Calculated properties

Compound	Symmetry	Functional	Lowest ω_opt(Γ) (< 0 if imaginary) [cm⁻¹]
Hg4LaCd	P4/mmm	hybrid DFT (HSE06)	30.77